Calculated properties

compound  symmetry  case  theory  remark  result
MgAu6In  P-6m2  neutral point defect V_Au (site 1 of 2), cell size N_atoms = 24  GGA-PBEsol  -  electronic density of states near the Fermi level (within about 0.4 eV) 0.335 states/eV per atom
Hf2ZrS3Se3  P31m  free-standing 2D crystal, 3-layer slab  r²SCAN  doubtful  ionization energy 6.17 eV
(100) Sr2CaZn9 surface  C2/m  film thickness 13.5 Å  r2SCAN+SOC  -  computed bandgap energy 0.00 eV
half-Heusler VRuSb  F-43m  (110) surface, 10.6 Å film  HISS  -  CBM depth below vacuum 4.02 eV